First-principles data

isolated Cu(ads) on biaxially strained Ta(110) (ε = −3%, compressive) by r2SCAN+rVV10 (remark: this method missed its lab check on metal adatoms) -> adsorption energy relative to the free atom (negative = bound) -4.142 eV